Crystal & Symmetry & Theory & Result \\
\hline
Rb2AuH5 & I4mm & GGA-PBEsol & shear modulus (VRH average) 6.61 GPa; Young's modulus (Voigt–Reuss–Hill average) 16.98 GPa; stiffness matrix element C11 21.01 GPa; stiffness matrix element C12 9.04 GPa; stiffness matrix element C13 9.33 GPa \\
monoclinic Be$_{2}$Cd$_{2}$ZnHgS$_{6}$ & Cm & HSE & calculated direct gap E$_{g}$,dir 2.355 eV \\
monoclinic La$_{2}$Fe$_{2}$Al$_{2}$C & C2/m & LDA & near-Fermi-level density of states (DOS, window half-width ≈ 0.4 eV) 0.779 states/eV per atom \\
rhombohedral KLu$_{2}$FeO$_{6}$ & R$\bar{3}$ & HISS & highest spin moment of any atom 2.885 Bohr magnetons \\